First-principles data

Crystal	Symmetry	System	Functional	Remark	Result
Sb2 Se2 Te1	#166	-	rVV10	-	energy of formation -0.2 eV/atom
Co1 O4 Sb1	#119	ε$_{biax}$ = +1.6% in the (100) plane	DFT-PBE	doubtful	largest spin moment on one atom 0.935 μB
Re1 S3 Se1 W1	#156	-	MACE-MPA-0 (machine-learned potential)	doubtful: it includes the strain energy of another functional's geometry	energy of formation -0.5 eV/atom
La1 O3 Sc1	#167	-	MACE-MPA-0 (machine-learned potential)	-	energy of formation -3.7 eV/atom
KNbSe3	R3m	at 4.5 GPa	DFT-r2SCAN	-	change in volume -8.198 %
Ag1 Ni1	#123	-	DFT (LDA)	-	net moment 0.1 μB/atom
Ge1 Hf1 O8 Zr2	#38	-	DFT-PBE	-	lattice constant a 3.616 Å; lattice constant b 6.941 Å; lattice constant c 10.84 Å; density 6.853 g/cm³; mean distance to the nearest neighbour 1.968 Å
Ba2 O6 Sn1 Ti1	#25	uniaxial strain ∥ [001]: +0.5%	DFT-PBE	-	volume 14 Å³/atom
As3 Ga4 Sb1	#156	-	PET-OMat-S (machine-learned potential)	-	volume 25 Å³/atom
Mg2SnSiN4	I-4	at 4 GPa	PBEsol+D3(BJ)	-	computed band gap 2.4 eV
Fe2CoNiB2	Fmm2	+1.5% biaxial strain in the (001) plane	revPBE	-	density of states within about 0.2 eV of the Fermi level 0.921 states/eV per atom; spin polarisation near the Fermi level -38.79 %; largest spin moment on one atom 1.861 μB
Bi3 Ga2 In1	#156	-	MS2	-	computed band gap 0.0 eV